Ag2Zn2SiO5 [C2]
functional: r²SCAN
crystallographic density Dx: 6.04 g cm⁻³
energy relative to competing phases: 64 meV/atom
cohesive energy: 4.32 eV per atom